{"formula": "amorphous HfO2 between TiN(001) electrodes with 5.2 more O per nm²", "case": "Hf atom (bonded to 7 O at 2.07 to 2.24 Å and 1 N at 2.73 Å; bonded to the added O; 2.6 Å into the amorphous HfO2 from the electrode's outer plane) at interstitial O (1.8 Å into the amorphous HfO2 from the electrode's outer plane) in a stack", "xc": "r2SCAN ΔSCF", "remark": "atoms' shifts narrowly missed their lab check; one small model of the interface; the stack has a lower, rebuilt form; includes a wider rearrangement of the stack; atoms move off their sites; the oxide's binding energies are probably too high", "difference of the Hf 4f binding energy from that of gaseous HfF4 (the solid's counted from the Fermi level, and the gas's from the vacuum level) [eV]": -9.02}
{"formula": "monoclinic HfO2(010) between Pt(111) electrodes", "case": "Hf atom (bonded to 5 O at 2.06 to 2.25 Å and 2 Pt at 2.72 to 3.27 Å; 2.5 Å into the monoclinic HfO2(010) from the electrode's outer plane) in a stack", "xc": "LAK ΔSCF on r2SCAN geometries", "remark": "atoms' shifts narrowly missed their lab check; one small model of the interface; the oxide's binding energies are probably too high", "difference of the Hf 4f binding energy from that of gaseous HfF4 (the solid's counted from the Fermi level, and the gas's from the vacuum level) [eV]": -8.94}
{"formula": "TaN(001)/m-HfO₂(001)/TaN(001) stack", "case": "Hf atom (bonded to 5 O at 2.02 to 2.25 Å and 1 N at 2.20 Å; 2.4 Å into the monoclinic HfO2(001) from the electrode's outer plane) in a stack", "xc": "PBEsol ΔSCF on r2SCAN geometries", "remark": "atoms' shifts narrowly missed their lab check; one small model of the interface; the stack has a lower, rebuilt form; a final state screened by an electron from the metal, up to 1 eV under the poorly screened one; the oxide's binding energies are probably too high", "difference of the Hf 4f binding energy from that of gaseous HfF4 (the solid's counted from the Fermi level, and the gas's from the vacuum level) [eV]": -8.44}
{"formula": "HfO2/SiO2 on Si(001) (model 2)", "case": "mean line of the regular Hf atoms inside the amorphous HfO2 in a stack", "xc": "HSE06 ΔSCF", "remark": "one small model of the interface", "difference of the Hf 4f binding energy from that of gaseous HfF4 (the solid's counted from the valence band maximum of Si, and the gas's from the vacuum level) [eV]": -8.55}
{"formula": "Ti₃AlC(001)/m-HfO₂(001)/Ti₃AlC(001) stack", "case": "Hf atom (bonded to 5 O at 2.02 to 2.33 Å and 1 Al at 2.99 Å; 2.6 Å into the monoclinic HfO2(001) from the electrode's outer plane) in a stack", "xc": "PBEsol ΔSCF on r2SCAN geometries", "remark": "atoms' shifts narrowly missed their lab check; one small model of the interface; the stack's own moments are left out; a final state screened by an electron from the metal, up to 1 eV under the poorly screened one; the oxide's binding energies are probably too high", "difference of the Hf 4f binding energy from that of gaseous HfF4 (the solid's counted from the Fermi level, and the gas's from the vacuum level) [eV]": -8.72}
{"formula": "monoclinic HfO₂(010) sandwiched between Mo(110) electrodes with 5.6 additional O atoms/nm²", "case": "Hf atom (bonded to 6 O at 2.04 to 2.31 Å; 2.7 Å into the monoclinic HfO2(010) from the electrode's outer plane) in a stack", "xc": "LAK ΔSCF on r2SCAN geometries", "remark": "atoms' shifts narrowly missed their lab check; one small model of the interface; a final state screened by an electron from the metal, up to 1 eV under the poorly screened one; the oxide's binding energies are probably too high", "difference of the Hf 4f binding energy from that of gaseous HfF4 (the solid's counted from the Fermi level, and the gas's from the vacuum level) [eV]": -8.96}
{"formula": "W(110)/a-HfO₂/W(110) (+6.2 O/nm²)", "case": "Hf atom (bonded to 8 O at 2.09 to 2.38 Å; 3.0 Å into the amorphous HfO2 from the electrode's outer plane) in a stack", "xc": "LAK ΔSCF on r2SCAN geometries", "remark": "atoms' shifts narrowly missed their lab check; one small model of the interface; the stack has a lower, rebuilt form; a final state screened by an electron from the metal, up to 1 eV under the poorly screened one; the oxide's binding energies are probably too high", "difference of the Hf 4f binding energy from that of gaseous HfF4 (the solid's counted from the Fermi level, and the gas's from the vacuum level) [eV]": -8.00}
{"formula": "amorphous HfO₂ MIM capacitor with Ru(0001) electrodes", "case": "Hf atom (bonded to 5 O at 2.02 to 2.11 Å and 1 Ru at 2.82 Å; 2.7 Å into the amorphous HfO2 from the electrode's outer plane) in a stack", "xc": "LAK ΔSCF on r2SCAN geometries", "remark": "atoms' shifts narrowly missed their lab check; one small model of the interface; the stack has a lower, rebuilt form; the oxide's binding energies are probably too high", "difference of the Hf 4f binding energy from that of gaseous HfF4 (the solid's counted from the Fermi level, and the gas's from the vacuum level) [eV]": -9.34}
{"formula": "orthorhombic Hf₀.₅Zr₀.₅O₂ slab between the (111) surfaces of two TiN electrodes, with a further 5.6 O atoms per square nanometre", "case": "Hf atom (bonded to 5 O at 2.09 to 2.20 Å and 1 B at 2.36 Å; bonded to the added B; 2.7 Å into the orthorhombic Hf0.5Zr0.5O2 from the electrode's outer plane that the polarization points towards) at interstitial B (1.6 Å into the orthorhombic Hf0.5Zr0.5O2 from the electrode's outer plane that the polarization points towards) in a stack", "xc": "LAK ΔSCF on r2SCAN geometries", "remark": "atoms' shifts narrowly missed their lab check; one small model of the interface; the oxide has a head-to-head domain wall; includes a wider rearrangement of the stack; atoms move off their sites; a final state screened by an electron from the metal, up to 1 eV under the poorly screened one; the oxide's binding energies are probably too high", "difference of the Hf 4f binding energy from that of gaseous HfF4 (the solid's counted from the Fermi level, and the gas's from the vacuum level) [eV]": -9.06}
{"formula": "amorphous HfO2 and amorphous SiO2 between TiN(001) electrodes with 1.7 more O per nm²", "case": "Hf atom (bonded to 5 O at 2.02 to 2.19 Å, 1 F at 2.14 Å and 1 N at 2.19 Å; bonded to the added F; 2.2 Å into the amorphous HfO2 from the electrode's outer plane) at interstitial F (1.8 Å into the amorphous HfO2 from the electrode's outer plane) in a stack", "xc": "LAK ΔSCF on r2SCAN geometries", "remark": "atoms' shifts narrowly missed their lab check; one small model of the interface; includes a wider rearrangement of the stack; a final state screened by an electron from the metal, up to 1 eV under the poorly screened one; the oxide's binding energies are probably too high", "difference of the Hf 4f binding energy from that of gaseous HfF4 (the solid's counted from the Fermi level, and the gas's from the vacuum level) [eV]": -8.49}
{"formula": "amorphous HfO2 on amorphous InGaZn4O7", "case": "mean line of the regular Hf atoms inside the amorphous HfO2 in a stack", "xc": "HSE06 ΔSCF", "remark": "one small model of the interface", "difference of the Hf 4f binding energy from that of gaseous HfF4 (the solid's counted from the valence band maximum of amorphous InGaZn4O7, and the gas's from the vacuum level) [eV]": -11.64}
{"formula": "Hf₀.₅Zr₀.₅O₂ (orthorhombic) between two W(001) contacts", "case": "Hf atom (bonded to 4 O at 2.03 to 2.15 Å and 2 W at 3.18 to 3.39 Å; 2.2 Å into the orthorhombic Hf0.5Zr0.5O2 from the electrode's outer plane that the polarization points towards) in a stack", "xc": "PBEsol ΔSCF on r2SCAN geometries", "remark": "atoms' shifts narrowly missed their lab check; one small model of the interface; the oxide's binding energies are probably too high", "difference of the Hf 4f binding energy from that of gaseous HfF4 (the solid's counted from the Fermi level, and the gas's from the vacuum level) [eV]": -9.20}
{"formula": "a-HfO₂/1L-WS₂ heterostructure", "case": "mean line of the regular Hf atoms inside the amorphous HfO2 in a stack", "xc": "r2SCAN ΔSCF on HSE06+D3(BJ) geometries", "remark": "one small model of the interface", "difference of the Hf 4f binding energy from that of gaseous HfF4 (the solid's counted from the valence band maximum of monolayer WS2, and the gas's from the vacuum level) [eV]": -10.00}
{"formula": "HfO2 on GaN(0001)", "case": "mean line of the regular Hf atoms inside the amorphous HfO2 in a stack", "xc": "HSE06 ΔSCF", "remark": "one small model of the interface", "difference of the Hf 4f binding energy from that of gaseous HfF4 (the solid's counted from the valence band maximum of GaN, and the gas's from the vacuum level) [eV]": -10.71}
{"formula": "In-terminated InP(001) capped with HfO₂", "case": "mean line of the regular Hf atoms inside the amorphous HfO2 in a stack", "xc": "PBEsol ΔSCF on HSE06 geometries", "remark": "one small model of the interface", "difference of the Hf 4f binding energy from that of gaseous HfF4 (the solid's counted from the valence band maximum of InP, and the gas's from the vacuum level) [eV]": -9.41}